{"formula": "Mn5Ga", "sg": "Cmmm", "xc": "GGA-PBEsol", "volume per atom [Å^3/atom]": 11.1}
{"formula": "InNbO4", "sg": "P2/c", "case": "under uniaxial strain of -0.8% in the [100] direction", "xc": "WC", "calculated energy band gap [eV]": 3.11}
{"formula": "Sn6Ge5Pb", "sg": "P3m1", "xc": "PET-MAD-S 1.6 (machine-learned potential)", "remark": "without LO-TO splitting", "top zone-centre optical mode [1/cm]": 250}
{"formula": "Hf3Ti3Ni4Zn2", "sg": "I4/mmm", "case": "I4/mmm order with 78% unlike pairs", "xc": "PET-OMat-S (machine-learned potential)", "ΔEf [eV/atom]": -0.30}
{"formula": "Ba2PbMoO6", "sg": "I4/m", "xc": "r²SCAN", "ΔEf [eV/atom]": -2.48}
{"formula": "VCl3", "sg": "R-3", "xc": "TPSS", "maximum local spin moment [Bohr magnetons]": 1.812}
{"formula": "AgSn2InTe4", "sg": "P2/m", "case": "(100) biaxial strain, ε = -1.5%", "xc": "PET-OMAD-S (machine-learned potential)", "volume per atom [Å^3/atom]": 27.9}
{"formula": "weberite-type La3TaO7", "xc": "r²SCAN", "remark": "doubtful", "effective mass of electrons [m_e]": 1.64}